Computed values

crystal; space group; method; remark; energy of mixing from Os and Ru in the P63/mmc structure [meV/atom]
RuOs intermetallic; C2/m, #12; PET-MAD-S 1.6 (machine-learned potential); -; 2.216
RuOs3 intermetallic; Imm2, #44; PW91; doubtful: it includes the strain energy of another functional's geometry; -5.850